Computed values

WSeTe, two-dimensional (2D) nanosheet, double layer, interlayer rotation 180°, Te at the Se top site; PBE+D3(BJ) (remark: doubtful); electron affinity: 4.42 eV
gallium(II) telluride (GaTe), two-dimensional (2D) nanosheet, 180°-twisted bilayer with Te in the hollow position; PBE+D3(BJ); electron affinity: 3.94 eV
ZrSeTe, sheet, two layers, turned 180°, Te over Zr; r²SCAN (remark: doubtful); electron affinity: 5.25 eV
indium monosulfide (InS), two-dimensional (2D) nanosheet, parallel-stacked bilayer, S on top of In; PBE+D3(BJ); electron affinity: 4.74 eV
Bi2S3, sheet, two layers, turned 180°, S over S; r2SCAN+D4; electron affinity: 5.23 eV
InAlO₃, two-dimensional (2D) nanosheet; PBE+D3(BJ) (remark: doubtful); electron affinity: 7.17 eV
boron phosphide (BP), two-dimensional (2D) nanosheet, 180°-twisted bilayer with B in the hollow position; revTPSS; electron affinity: 4.19 eV
WSSe, sheet, two layers, turned 180°, Se over S; r²SCAN (remark: doubtful); electron affinity: 4.68 eV
ordered In₀.₅Ga₀.₅S, two-dimensional (2D) nanosheet, parallel-stacked bilayer, S on top of Ga; PBE+D3(BJ) (remark: doubtful); electron affinity: 4.32 eV
Bi₂SeTe₂, two-dimensional (2D) nanosheet, double layer, interlayer rotation 180°, Te at the Bi top site; PBE+D3(BJ) (remark: doubtful); electron affinity: 4.54 eV
gallium(II) sulfide (GaS), two-dimensional (2D) nanosheet; HSEsol; electron affinity: 3.62 eV
molybdenum diselenide (MoSe₂), two-dimensional (2D) nanosheet; PBE+D3(BJ); electron affinity: 3.72 eV
molybdenum ditelluride (MoTe₂), two-dimensional (2D) nanosheet, 180°-twisted bilayer with Te in the hollow position; LDA; electron affinity: 4.04 eV
LuTlPI, sheet, two layers, parallel, Tl over I; rev-vdW-DF2 (remark: doubtful); electron affinity: 4.01 eV
tungsten telluride (WTe₂), two-dimensional (2D) nanosheet, double layer, interlayer rotation 180°, Te at the W top site; rev-vdW-DF2; electron affinity: 3.85 eV
InTe, sheet, two layers, turned 180°, Te over Te; HSE03; electron affinity: 3.78 eV
gallium(II) selenide (GaSe), two-dimensional (2D) nanosheet, parallel-stacked bilayer, Se on top of Ga; LDA; electron affinity: 4.10 eV
molybdenum disulphide (MoS₂), two-dimensional (2D) nanosheet, double layer, interlayer rotation 180°, S at the Mo top site; LDA; electron affinity: 4.45 eV
indium monoselenide (InSe), two-dimensional (2D) nanosheet, bilayer, 180° twist, Se on top of Se; HSE06@PBE; electron affinity: 4.30 eV
platinum(IV) sulfide (PtS₂), two-dimensional (2D) nanosheet, parallel-stacked bilayer, S on top of Pt; LDA; electron affinity: 5.01 eV
Sc₂SeTe₂, two-dimensional (2D) nanosheet; PBE+D3(BJ) (remark: doubtful); electron affinity: 4.74 eV
bismuth(III) selenide (Bi₂Se₃), two-dimensional (2D) nanosheet; PBE+D3; electron affinity: 5.07 eV
antimony(III) telluride (Sb₂Te₃), two-dimensional (2D) nanosheet, bilayer, 180° twist, Te on top of Te; HSE06; electron affinity: 4.13 eV
ScSbSeTe₂, two-dimensional (2D) nanosheet, double layer, interlayer rotation 180°, Te at the Sc top site; vdW-DF2 (remark: doubtful: the smearing may have much effect on the result); electron affinity: 5.70 eV
tungsten disulphide (WS₂), two-dimensional (2D) nanosheet, two monolayers in the same orientation, sulfur above sulfur; GGA-PBEsol; electron affinity: 3.91 eV
Al2TeSe, sheet, two layers, parallel, Se over Al; LDA (remark: doubtful); electron affinity: 3.76 eV
tin(IV) sulfide (SnS₂), two-dimensional (2D) nanosheet, two monolayers in the same orientation, sulfur above sulfur; HSEsol; electron affinity: 5.11 eV
Hf₂N₂IBr, two-dimensional (2D) nanosheet, double layer, interlayer rotation 180°, I at the N top site; PBE+D3(BJ) (remark: doubtful); electron affinity: 4.73 eV
platinum(IV) oxide (PtO₂), two-dimensional (2D) nanosheet; MS2; electron affinity: 5.25 eV
PtSSe, two-dimensional (2D) nanosheet; rSCAN (remark: doubtful); electron affinity: 4.97 eV
PbBr2, sheet, two layers, turned 180°, Br over a deeper Br; rev-vdW-DF2; electron affinity: 4.50 eV
ScBiSe2Te, sheet, two layers, turned 180°, Te over a deeper Se; HSE06 (remark: doubtful); electron affinity: 3.63 eV